Calculated properties

## magnesium gallium selenide (MgGa2Se4) (space group I-42m)
HLE16 results
me*: 0.26 m₀